Simulation summary

(113) Pd6Si surface in Cmcm | r2SCAN meta-GGA | surface energy 1.51 J/m²
La4Ga2O9 cuspidine | r²SCAN with the gap of HSE06, with independent particles | film's extinction coefficient k at 193 nm 0.24 | film's refractive index n at 193 nm 2.55
Ba9Nb2O(CN2)N8 in P-1 | r2SCAN meta-GGA | formation energy -1.24 eV per atom
MgIrO4 in P21/c | r²SCAN+DMFT at 600 K | resistivity's change with a tenth of the assumed scattering rate 57 %
WC-type HfS in P-6m2 | r²SCAN+rVV10 | volume 17.0 Å³ per atom
SrBiSb in P2_1/m | r²SCAN+rVV10 | bulk modulus 35 GPa
KTlCl4 in I4_1/a | HSE06 hybrid DFT | calculated least direct gap 3.65 eV | calculated band gap with spin-orbit coupling 3.64 eV
(10-11) Sr3Ta2O8 surface in R-3m | r2SCAN meta-GGA (remark: perhaps lowered by a distortion) | surface energy 0.65 J/m²
MgGeO3 in R3c | r²SCANh, of the electrons alone, at long wavelengths | birefringence 0.011 | refractive index 1.885; vs observed: MgGeO3 (phase not stated): refractive index 1.741 (at 589 nm, least principal value)
Y4SbTe3 in Pm-3m | r2SCAN meta-GGA | density 6.08 g/cm³ | energy above competing phases 15 meV/atom | states at Fermi level 0.50 per eV per atom
(11-23) LiMg8Au6 surface in R-3 | r2SCAN meta-GGA | work function 3.61 eV
Ca3Zr2O7 in Cmcm | PBE0 | calculated band gap 5.85 eV
Ta4Mo in I4/m | Eliashberg theory (on r²SCAN's linear response, with PBEsol's spin-orbit correction) | Sommerfeld coefficient γ in r2SCAN, with any correction for spin-orbit coupling 21.64 mJ/(mol K²) | superconducting temperature by anisotropic Eliashberg theory in r2SCAN, with any correction for spin-orbit coupling 4.2 K | electron-phonon coupling λ 0.69 | superconducting temperature by isotropic Eliashberg theory 4.0 K | spread of the superconducting gap over the Fermi surface in r2SCAN, with any correction for spin-orbit coupling 34 % | London penetration depth without defects in r2SCAN, with any correction for spin-orbit coupling 44 nm
(201) RuIr2Te6 surface in C2/m | r2SCAN meta-GGA | surface energy 0.62 J/m²
ScCo2Sn in Fm-3m | r2SCAN meta-GGA | chroma C* 1 | lightness L* 73.6 | redness a* -1 | yellowness b* 1 | least plasma energy over polarisations 1.26 eV | ratio of the second-greatest to the greatest of the three principal plasma energies 1
In2Ga3As3S3 in Pmm2 | HSE06 hybrid DFT | calculated band gap 1.63 eV